DFT results

PdPtK₄ (R3̄m, #166) was studied in DFT (r2SCAN), where its energy of formation equals 0.03 eV per atom. InSbTeSe (Ima2, #46) was studied in DFT (LDA) (remark: doubtful: it includes the strain energy of another functional's geometry), where its energy of formation equals -0.07 eV per atom. ZnNi₃Cr₂ (P4/mmm, #123) was studied in MACE-MPA-0 (machine-learned potential), where its energy of formation equals -0.02 eV per atom. In₂ZnSe₄ (Ama2, #40) was studied in PET-OMAD-S+D3(BJ) (machine-learned potential), where its energy of formation equals -0.50 eV per atom. CoRh (P6̄m2, #187) was studied in DFT (PBEsol), where its energy of formation equals 0.07 eV per atom. MgSnBi2 (R3m) was studied in PET-OMat-S (machine-learned potential), where its energy of formation equals 0.04 eV per atom. Ni₂CoMo₂ (I4mm, #107) was studied in MACE-MPA-0 (machine-learned potential), where its energy of formation equals 0.06 eV per atom. CrCuKN₂ (P4̄m2, #115) was studied in PET-OMat-S (machine-learned potential), where its energy of formation equals -0.03 eV per atom. Within DFT (r2SCAN), Nb₃Ta₂N₅ (Immm, #71) is found to have an energy of formation of -1.13 eV per atom. Within revTPSS, ZnSiCl₆ (P3̄, #147) (remark: doubtful: it includes the strain energy of another functional's geometry) is found to have an energy of formation of -0.96 eV per atom. NaAsNI (R3m, #160) was studied in r2SCAN+D3(BJ) (remark: doubtful: it includes the strain energy of another functional's geometry), where its energy of formation equals -0.05 eV per atom. AuCs₂SbI₆ (P4/mmm, #123) was studied in DFT (PBEsol), where its energy of formation equals -0.92 eV per atom. Within SevenNet-l3i5 (machine-learned potential), Al₂PbCeO₆ (R32, #155) is found to have an energy of formation of -2.64 eV per atom. Ti₂ZrHfSi₄ (Pm, #6) was studied in MACE-MPA-0 (machine-learned potential), where its energy of formation equals -0.80 eV per atom. Sn₂CuAu (P3̄m1, #164) was studied in PET-OMat-S (machine-learned potential), where its energy of formation equals -0.12 eV per atom. Within SevenNet-0 (machine-learned potential), Ta₂SrBaO₆ (Amm2, #38) is found to have an energy of formation of -2.71 eV per atom.